When the potassium indium chloride KInCl$_{3}$ (P-3) is calculated with r2SCAN+rVV10 shifted to the HSE06 gap, the refractive index at 589 nm (across c) is 1.80 and the refractive index at 589 nm (along c) is 1.90.
We ran r2SCAN+U shifted to the HSE06 gap on Li4NiGeO6 (C2) and found that its refractive index at 589 nm (perpendicular to the ab plane) is 2.20, its refractive index at 589 nm (along b) is 2.42 and its refractive index at 589 nm (along a) is 2.42.
We ran r2SCAN+rVV10 shifted to the HSE06 gap on HgGaAlSe4 (I-4) and found that its refractive index at 589 nm (across c) is 3.02 and its refractive index at 589 nm (along c) is 2.87.
When LaIrH6 (R-3m) is calculated with r2SCAN shifted to the HSE06 gap, the refractive index at 589 nm (across c) is 2.55 and the refractive index at 589 nm (along c) is 2.87.